Task: estimate the DFT-PBEsol result for orthorhombic La2GaAl2As (No. 44) ((001) in-plane biaxial strain of +0.8%).
Answer: lattice constant a 4.363 Å, lattice constant b 4.376 Å, lattice constant c 14.63 Å, density 5.666 g/cm³, mean distance to the nearest neighbour 2.721 Å and shortest distance from As to its first shell of neighbours 2.474 Å

Task: estimate the DFT-PBEsol result for orthorhombic HfTi2VO8 (No. 47).
Answer: volume 10.7 Å³/atom

Task: estimate the PBE+D3(BJ) result for monoclinic LiAsI4 (No. 12).
Answer: volume 32.3 Å³/atom

Task: estimate the DFT (LDA) result for monoclinic InGa3Al2N6 (No. 8).
Answer: mean electron effective mass 0.20 m_e